Within HSE, the (10-10) surface of Rb2NaRhCl6 in P-3m1 (18.0 Å film) is found to have an average nearest-neighbor distance of 2.589 Å, a slab thickness d between the centres of the outermost atoms of 16.24 Å and a minimum nearest-neighbour distance of 2.352 Å.
A (100)-cut slab of BaMgAsF (thickness t ≈ 11 Å (ordered-cell indices), Bi substitution at the outermost As sites) was studied in HLE16, where its E$_{vac}$ − E$_{VBM}$ equals 3.80 eV.
Within GGA-PBEsol, a neutral vacancy on the nickel sublattice (VNi) (site 2 of 2) in intermetallic FePtNi$_{2}$ in I4/mmm (48 atoms/cell) is found to have a mean density of states in a window of roughly ±0.4 eV centred on E$_{F}$ of 0.906 states/eV per atom, a spin polarization near the Fermi level of -48.60 %, a total spin moment m$_{s}$ of the cell of 56.32 μ_B and a highest spin magnetic moment among all atomic sites of 3.062 μ_B.
Within r²SCAN, the barium strontium tin sulfide Ba$_{2}$Sr$_{2}$SnS$_{5}$ in Cm (remark: doubtful) is found to have a reflectance at 589 nm of 27.47 % and a 589 nm extinction coefficient of 1.422.